Calculated properties

Compound, Symmetry, Case, Functional, d(Be–Se) of the most stretched bond at tensile strain ε = 12.5% [angstrom], d(Be–Se) of the most stretched bond at tensile strain ε = 15% [angstrom], d(Be–Se) of the most stretched bond at tensile strain ε = 17.5% [angstrom], d(Be–Se) of the most stretched bond at tensile strain ε = 20% [angstrom], d(Be–Se) of the most stretched bond at tensile strain ε = 22.5% [angstrom], d(Be–Se) of the most stretched bond at tensile strain ε = 25% [angstrom]
BeSe, "F-43m, #216", [100] tensile deformation with full transverse and shear relaxation, DFT (r2SCAN), 2.297, 2.314, 2.331, 2.349, 2.368, 2.388